First-principles data

crystal  system  method  remark  segregation energy at the most stable site, relative to a substitutional site in bulk Ru (negative = favorable segregation) [eV]
Mg at the [1-210](10-12) STGB in hcp Ru (tilt axis [1-210], boundary plane (10-12))  areal solute density 1/0.69 nm⁻²  DFT (PBEsol)  the same calculation in r2SCAN missed its lab check  -0.62